With DFT-r2SCAN, we obtain for the CuIr2O6 (1 0 0) surface in P4_2/mnm (4.5 Å thin film) a D(E) averaged from about 0.2 eV below to about 0.2 eV above EF of 0.631 states/eV per atom.
Calculations on the AlCoNiPt (11-20) surface in R3m (8.1 Å thin film) with v2-sregTM yield a D(E) averaged from about 0.2 eV below to about 0.2 eV above EF of 0.836 states/eV per atom, a near-EF spin polarization of -57.24 % and a largest atomic spin magnetic moment of 1.682 μ_B.
With DFT-r2SCAN, we obtain for the BaCoLa2 (11-20) surface in R-3m (4.0 Å thin film) a D(E) averaged from about 0.2 eV below to about 0.2 eV above EF of 1.340 states/eV per atom.
With SOGGA, we obtain for the AgAlAu2 (1 1 0) surface in P4/mmm (8.7 Å thin film) (remark: doubtful) a D(E) averaged from about 0.2 eV below to about 0.2 eV above EF of 0.334 states/eV per atom.
With DFT (LDA), we obtain for the (10-10) surface of SrIn5 in P6/mmm (9.0 Å film) a D(E) averaged from about 0.2 eV below to about 0.2 eV above EF of 0.441 states/eV per atom.
Calculations on the In2Mg6N (1 1 1) surface in Fm-3m (20.4 Å thin film) with DFT-HSE06 yield a D(E) averaged from about 0.2 eV below to about 0.2 eV above EF of 0.354 states/eV per atom.
With DFT-PBEsol, we obtain for a (110) film of AgCu3 (about 8 Å thick ({100} on the underlying cubic axes), with In for the outermost Ag) a D(E) averaged from about 0.2 eV below to about 0.2 eV above EF of 0.377 states/eV per atom.
With DFT-HSE06, we obtain for Sc2GeSe in R-3m a D(E) averaged from about 0.2 eV below to about 0.2 eV above EF of 0.141 states/eV per atom.
Calculations on a slab model of the (100) surface of NbNi2Pt6 (thickness ≈ 11 Å, indices referred to the ordered cell, Ir substituted for the outermost Pt) with DFT-HSE06 yield a D(E) averaged from about 0.2 eV below to about 0.2 eV above EF of 0.538 states/eV per atom.
Calculations on the AgCaGeNi (1 0 0) surface in P4/nmm (7.9 Å thin film) with DFT-PBEsol yield a D(E) averaged from about 0.2 eV below to about 0.2 eV above EF of 0.414 states/eV per atom.
Calculations on the AuCuSn (1 1 0) surface in F-43m (4.3 Å thin film) with DFT-r2SCAN (remark: doubtful) yield a D(E) averaged from about 0.2 eV below to about 0.2 eV above EF of 0.697 states/eV per atom.
Calculations on Pd3Pt4 in Immm with DFT-r2SCAN yield a D(E) averaged from about 0.2 eV below to about 0.2 eV above EF of 1.836 states/eV per atom.